{"compound": "As2 Ca1 Y2", "space_group": "P4/mbm", "system": "(101) surface plane, film thickness 10.5 Å", "method": "r2SCAN meta-GGA", "surface energy [J/m2]": 1.28}
{"compound": "MgZn2O3", "space_group": "P-3m1", "system": "(10-10) surface, 7.8 Å film", "method": "r2SCAN meta-GGA", "surface energy [J/m2]": 2.25}
{"compound": "Co1 Fe3 Ni1 Pt1", "space_group": "P4mm", "system": "(110) surface plane, film thickness 7.5 Å", "method": "PET-OMat-S (machine-learned potential)", "surface energy [J/m2]": 2.22}
{"compound": "As1 Ni1 Ti2", "space_group": "P2₁/m", "system": "(100) surface plane, film thickness 9.3 Å", "method": "HSE06 hybrid DFT", "remark": "doubtful: it includes the strain energy of another functional's geometry", "surface energy [J/m2]": 1.87}
{"compound": "Al1 La5 Mg4", "space_group": "P4/mmm", "system": "(110) surface plane, film thickness 8.2 Å", "method": "HSE06 hybrid DFT", "remark": "doubtful: it includes the strain energy of another functional's geometry", "surface energy [J/m2]": 0.82}
{"compound": "Se4 Si1 Y5", "space_group": "I4/m", "system": "(100) surface plane, film thickness 9.0 Å", "method": "HSE06 hybrid DFT", "remark": "doubtful: it includes the strain energy of another functional's geometry", "surface energy [J/m2]": 0.96}
{"compound": "Cu1 Pt2 W1", "space_group": "P4/mmm", "system": "(110) surface plane, film thickness 7.8 Å", "method": "SOGGA", "remark": "doubtful: it includes the strain energy of another functional's geometry", "surface energy [J/m2]": 2.92}
{"compound": "Cu1 Mg4 Zn1", "space_group": "I422", "system": "(100) surface plane, film thickness 16.4 Å", "method": "PBEsol+D3(BJ)", "remark": "doubtful: it includes the strain energy of another functional's geometry", "surface energy [J/m2]": 1.41}
{"compound": "Ag1 Ga2 Pt2", "space_group": "P4/mbm", "system": "(100) surface plane, film thickness 11.1 Å", "method": "HSE06 hybrid DFT", "remark": "doubtful: it includes the strain energy of another functional's geometry", "surface energy [J/m2]": 1.59}
{"compound": "Rh3Pt", "space_group": "P4/mmm", "system": "(110) surface, 5.7 Å film", "method": "r2SCAN meta-GGA", "surface energy [J/m2]": 2.43}
{"compound": "Al1 Cu1 Mn1 Pt1", "space_group": "F4̄3m", "system": "(110) surface plane, film thickness 10.6 Å", "method": "SevenNet-0 (machine-learned potential)", "surface energy [J/m2]": 1.21}
{"compound": "Mg1 Si2 Sr1 Zn2", "space_group": "P3̄m1", "system": "(112̄0) surface plane, film thickness 4.2 Å", "method": "MACE-MPA-0 (machine-learned potential)", "surface energy [J/m2]": 0.77}
{"compound": "Cu2 Ga2 Mg1 Sc1", "space_group": "P3̄m1", "system": "(112̄0) surface plane, film thickness 8.5 Å", "method": "GGA-PBEsol", "surface energy [J/m2]": 1.49}
{"compound": "LaAuCuGa2", "space_group": "P4/nmm", "system": "(110) surface, 6.5 Å film", "method": "HSE06 hybrid DFT", "remark": "doubtful: it includes the strain energy of another functional's geometry", "surface energy [J/m2]": 1.17}
{"compound": "Cs1 Ga1 Hg2 Se4", "space_group": "I222", "system": "(001) surface plane, film thickness 9.1 Å", "method": "PET-OMat-S (machine-learned potential)", "surface energy [J/m2]": 0.07}
{"compound": "C2 Ga1 Mg1 V4", "space_group": "P6̄m2", "system": "(112̄0) surface plane, film thickness 4.4 Å", "method": "r2SCAN meta-GGA", "surface energy [J/m2]": 2.46}
{"compound": "Co5 Fe1 Ga4", "space_group": "P4/mmm", "system": "(110) surface plane, film thickness 6.0 Å", "method": "HSE06 hybrid DFT", "remark": "doubtful: it includes the strain energy of another functional's geometry", "surface energy [J/m2]": 1.20}
{"compound": "Au1 Ca1 Zn3", "space_group": "Cmcm", "system": "(110) surface plane, film thickness 20.5 Å", "method": "DFT-LDA", "remark": "doubtful: it includes the strain energy of another functional's geometry", "surface energy [J/m2]": 1.24}
{"compound": "Fe2 Pt2 V1", "space_group": "C2/m", "system": "(100) surface plane, film thickness 8.9 Å", "method": "GGA-PBEsol", "remark": "doubtful", "surface energy [J/m2]": 2.57}
{"compound": "Cu1 La1 Pd1 Sn2", "space_group": "P2₁/m", "system": "(100) surface plane, film thickness 9.1 Å", "method": "r²SCAN+SOC", "remark": "doubtful: it includes the strain energy of another functional's geometry", "surface energy [J/m2]": 1.04}
{"compound": "Ba1 Cu2 In1", "space_group": "R3̄m", "system": "(112̄0) surface plane, film thickness 6.7 Å", "method": "HISS+SOC", "remark": "doubtful: it includes the strain energy of another functional's geometry", "surface energy [J/m2]": 0.80}
{"compound": "Rh1 Sn4", "space_group": "P4/nbm", "system": "(101) surface plane, film thickness 8.5 Å", "method": "r2SCAN meta-GGA", "surface energy [J/m2]": 0.63}
{"compound": "Cu3Au-type MnPd₃", "system": "(111) surface plane, film thickness 4.4 Å", "method": "MACE-MPA-0 (machine-learned potential)", "surface energy [J/m2]": 1.35}
{"compound": "Ag5 Sn1", "space_group": "Cmmm", "system": "(010) surface plane, film thickness 6.0 Å", "method": "MACE-MPA-0 (machine-learned potential)", "surface energy [J/m2]": 0.90}